{"compound": "monoclinic Ca2(O2)F2", "space_group": "C2/m, No. 12", "method": "HSE06", "computed direct band gap [eV]": 6.32}
{"compound": "orthorhombic SrV2O5", "space_group": "Pmmn, No. 59", "method": "r²SCAN+U+rVV10", "compression modulus [GPa]": 69}
{"compound": "monoclinic LuSb3O9", "space_group": "Cc, No. 9", "method": "HSE06", "remark": "relaxed again to a b axis 7% longer than its try's", "K_HSE06 [GPa]": 113, "shear modulus (HSE06) [GPa]": 37, "elastic modulus E at the HSE06 level [GPa]": 100}
{"compound": "tetragonal LiIn3As2S2", "space_group": "P-4m2, No. 115", "method": "r²SCAN+rVV10", "shear elastic modulus [GPa]": 23, "tensile modulus [GPa]": 59}